Simulation summary

Crystal & Symmetry & Theory & Lattice constant a [Å] & Lattice constant b [Å] & Lattice constant c [Å] & Density [g/cm³] & Mean distance to the nearest neighbour [Å] & Shortest distance between two atoms [Å] \\
\hline
GeO$_4$Si & #65 & PBE & 6.126 & 6.202 & 2.801 & 5.141 & 1.823 & 1.809 \\